Calculated properties

Crystal; Symmetry; System; Method; Result; expt.
ordered Ge0.25Si0.75; Pmn21; ε_biax = -1.5% in the (010) plane; GW (G0W0@PBE); computed band gap 0.79 eV; -
In4GaAlN6; P3m1; uniaxial [11-20] strain of -1%; PBE; mean electron mass 0.07 m_e; -
WSeTe; P-6m2; -; HSE06@PBE; computed smallest direct gap 1.214 eV; -
In2GaAl2As5; R3m; -3% biaxial strain in the (11-20) plane, other dimensions held; PBEsol; "mean distance to the nearest neighbour 2.432 Å; shortest distance from Ga to its first shell of neighbours 2.389 Å; longest distance from Ga to its first shell of neighbours 2.464 Å"; -
zinc-blende CuCl; -; -; LDA; bulk modulus 75 GPa; bulk modulus = 39.33 GPa (zincblende, single crystal, adiabatic, ultrasonic pulse)
Mg6ZnS7; R-3m; -0.75% uniaxial strain along [0001]; PBE; computed smallest direct gap 2.247 eV; -
Zr2Ni2ZnGe; Amm2; +2% uniaxial strain along [010], other dimensions held; PBE; "density of states within about 0.4 eV of the Fermi level 0.984 states/eV per atom; spin polarisation near the Fermi level 8.69 %; largest spin moment on one atom 0.351 μB; energy relative to the unstrained cell 3.962 meV/atom; uniaxial stress, positive in tension 4.122 GPa"; -
CoPtNi2Si4; Pm; -; r2SCAN; mean distance from the Co site to its 10 nearest neighbours 2.462 Å; -